Computed values

r²SCAN+U predicts that Cr₅F₁₁ (space group #38) has a magnetic moment per atom of 0.00 Bohr magnetons per atom. r²SCAN gives RbKFe₂O₄ (space group #4) a largest atomic magnetic moment of 3.49 μ_B, a μ0M of 0.00 T and an E(lowest non-FM order) − E(FM) of -457 meV per magnetic atom. r²SCAN gives RbCuSe (space group #129) a ΔEf of -0.69 eV/atom. r²SCAN+rVV10 gives HgZrTeO₆ (space group #102) a shear modulus of elasticity of 58 GPa and a Young's modulus of 157 GPa.